First-principles data

When the Gd_{Y} defect in LaYP2 [P4/mmm, no. 123] (1/8 substitution) is calculated with r²SCAN, the density of states N(E) averaged over approximately EF ± 0.4 eV is 0.092 states/eV per atom, the spin polarization near the Fermi level is 3.11 %, the net magnetic moment of the simulation cell (spin only) is 6.997 Bohr magnetons and the maximum atom-resolved spin moment is 7.062 Bohr magnetons.
When a neutral Sn vacancy (9-fold site) in Ti5Sn4 [P63/mcm] (36-atom cell, Ti-rich) is calculated with HSE (remark: doubtful: it includes the strain energy of another functional's geometry), the E_f is 3.04 eV.
We ran TM on the (110) surface of Y4AuAl3 [P4/mmm] (7.6 Å film) and found that its density of states N(E) averaged over approximately EF ± 0.2 eV is 0.950 states/eV per atom.
When Ga5N2As2Sb [R3m, no. 160] is calculated with MACE-MPA-0 (machine-learned potential), the volume per atom is 19.4 Å3/atom.
When In2AlGa3Se6 [Cm, no. 8] is calculated with r2SCAN+D3(BJ), the theoretical bandgap is 1.52 eV.
We ran MACE-MPA-0 (machine-learned potential) on CrIr5 [Cmmm] and found that its formation energy from the elements is -0.13 eV per atom.
When TaSi2C3(1 1 0) [Cmc21, no. 36] (14.7 Å thick layer) is calculated with r²SCAN, the density of states N(E) averaged over approximately EF ± 0.2 eV is 0.303 states/eV per atom.
When a neutral Al vacancy in Mn3AlB4 [Pmmm] (32-atom cell) is calculated with HSE, the density of states N(E) averaged over approximately EF ± 0.4 eV is 0.228 states/eV per atom, the spin polarization near the Fermi level is -26.90 %, the net magnetic moment of the simulation cell (spin only) is 31.86 Bohr magnetons and the maximum atom-resolved spin moment is 2.861 Bohr magnetons.
We ran r2SCAN-L on In5Ga2Sb7 [I-4m2, no. 119] and found that its theoretical E_LUMO − E_HOMO is 0.000 eV.
We ran GGA-PBEsol on Ba5Mg4In4(1 0 1) [C2/m, no. 12] (14.1 Å thick layer) and found that its density of states N(E) averaged over approximately EF ± 0.2 eV is 0.853 states/eV per atom.
When AuAgCu2(1 1 0) [Pmmm, no. 47] (4.4 Å thick layer) is calculated with PET-OMat-S (machine-learned potential), the E_surf is 0.95 J m⁻².
When a slab model of the (110) surface of Pd2AgSb (thickness ≈ 9 Å, indices referred to the ordered cell) is calculated with mBEEF, the WF is 4.68 eV.
When a slab model of the (110) surface of NbRuRhAl (thickness ≈ 8 Å, Ti substituted for the outermost Al) is calculated with HSE, the density of states N(E) averaged over approximately EF ± 0.2 eV is 0.596 states/eV per atom.
When Zr2CoGe2 [C2/m] is calculated with HSE12s, the density of states N(E) averaged over approximately EF ± 0.2 eV is 0.480 states/eV per atom.
We ran PBEsol+D3 on SnGe4Si [Cm, no. 8] (remark: doubtful: it includes the strain energy of another functional's geometry) and found that its formation energy from the elements is 0.04 eV per atom.
When a neutral Ca vacancy in CaAuAs [P63mc] (24-atom cell) is calculated with GGA-PBEsol, the mean outward relaxation of the nearest neighbours around the defect is -0.032 Å and the maximum host-atom displacement is 0.110 Å.
We ran MACE-MPA-0+D3(BJ) (machine-learned potential) on As substituting for N (next to 2 Al and 2 Ga) in Ga2Al2NP3 [Pm] (1 in 4) and found that its substitution energy E_sub is 0.35 eV.
We ran GGA-PBEsol on the (100) surface of Cu2InFeSe4 [I-42m] (11.3 Å film) and found that its WF is 4.58 eV.
When Ga2AlInP3As [Cm, no. 8] is calculated with GGA-PBEsol, the incompressibility is 76 GPa.
We ran HSE on BaNi2Ge [R-3m, no. 166] and found that its density of states N(E) averaged over approximately EF ± 0.2 eV is 0.588 states/eV per atom and its mean Fermi speed is 5.218 10⁵ m/s.
When Ga4Fe4N [I4/mmm, no. 139] is calculated with OFR2, the density of states N(E) averaged over approximately EF ± 0.4 eV is 0.820 states/eV per atom, the spin polarization near the Fermi level is -34.16 % and the maximum atom-resolved spin moment is 1.806 Bohr magnetons.
When a (010) film of MgSiPAs (about 8 Å thick ({110} on the underlying tetragonal axes)) is calculated with HSE, the theoretical Eg^dir is 1.585 eV.
When FrLiHgSe2 [I-4m2, no. 119] is calculated with GGA-PBEsol, the single-crystal elastic constant C13 is 16.02 GPa, the single-crystal elastic constant C33 is 35.22 GPa, the single-crystal elastic constant C44 is 14.42 GPa, the ν (Hill average) is 0.252, the speed of sound (longitudinal, polycrystalline) is 2.551 km s⁻¹ and the polycrystalline shear wave velocity is 1.470 km s⁻¹.
We ran r²SCAN on HfPtPd2 [I4/mmm, no. 139] and found that its length of lattice vector a is 3.974 Å, its unit-cell edge length c is 8.108 Å, its ρ_calc is 15.21 g/cm3, its ⟨dNN⟩ is 2.810 Å and its separation of the closest pair of atoms is 2.810 Å.
We ran r²SCAN on the neutral Vac_{Hf} defect (site 2 of 3) in Hf3S4Te2 [P3m1, no. 156] (36-atom simulation cell) (remark: doubtful: the cell, or its vacuum, may be too small for this result) and found that its density of states N(E) averaged over approximately EF ± 0.4 eV is 0.175 states/eV per atom.
We ran r²SCAN on TiNb2Ga3 [P2/m, no. 10] and found that its density of states N(E) averaged over approximately EF ± 0.4 eV is 0.448 states/eV per atom.
We ran r²SCAN on InCuHfS3 [P21/m, no. 11] and found that its harmonic average of the effective mass of holes over crystal directions is 1.795 m0.
We ran HSE on a slab model of the (110) surface of Sc3BC3 (around 12 Å in thickness, indices relative to the ordered structure's axes, outermost Sc exchanged for Zr) and found that its WF is 3.44 eV.
We ran HSE06+D3(BJ) on WVS4 [P-3m1, no. 164] and found that its maximum atom-resolved spin moment is 1.151 Bohr magnetons.
We ran optB86b-vdW on the (010) surface of RuSeTe [P21/c] (12.3 Å film) and found that its electron affinity is 4.65 eV.
We ran DFT-LDA on MgLa2PtO6 [P21/c, no. 14] and found that its harmonic average of the effective mass of holes over crystal directions is 1.945 m0.
When the O_{N} defect in Y2ScAlN4 [I-4, no. 82] (25% O-doped) is calculated with TM (remark: doubtful: the moment doesn't fit the electron count, so bands are partly filled on this k-mesh), the net magnetic moment of the simulation cell (spin only) is 0.730 Bohr magnetons and the maximum atom-resolved spin moment is 0.176 Bohr magnetons.